| compound | space group | system | theory | result |
|---|---|---|---|---|
| AlF5KRb | Pmmm | neutral native Rb interstitial, 32 atoms per supercell, pure elements as reference | GGA-PBEsol | energy of formation 1.30 eV |
| AlCu3La2 (10-10) surface | P6_3/mmc | t_film = 4.8 Å | r²SCAN | surface formation energy 0.97 J/m2 |
| Al2CdGa2LiTi2 | Fmm2 | - | HISS | electronic density of states near the Fermi level (within about 0.4 eV) 0.284 states/eV per atom; mixing energy relative to CdTiAlGa and LiTiAlGa in the Pmm2 structure 11.32 meV/atom |
| akimotoite (MgSiO3) | R-3 | Ga substituting for Mg, 1 in 14 | HSE | unit-cell edge length a 4.727 Å; unit-cell parameter c 13.68 Å; mean dopant–neighbour distance over the 6 closest atoms 2.215 Å; per-atom volume change ΔV/V0 1.012 % |